| Crystal | Space group | Method | Net moment [μB per atom] |
|---|---|---|---|
| BiNbNiO6Pb | R3 | r2SCAN+U | 0.00 |